* monoclinic PuPbK2Br8 (space group #10): r2SCAN+rVV10 total magnetic moment per atom 0.0 μ_B/atom
* monoclinic MnCuKCl6 (space group #5): r2SCAN+U+rVV10 μ0M 0.25 T